- a-InGaZnO4 cooled at a rate of 270 × 10¹² K/s, O atom (bonded to 4 Zn; 3.07 Å from the defect) at interstitial H (charge -1; as H on metal; nearest metals Zn at 1.6 Å, Zn at 2.0 Å, In at 2.7 Å, Ga at 2.8 Å and Zn at 3.1 Å): LAK on r2SCAN geometries (remark: such values missed their lab check; a learned potential made the glass; usually not the lowest form at this charge; includes a lasting rearrangement of the glass) nuclear quadrupole coupling constant C_Q of ¹⁷O -2.48 MHz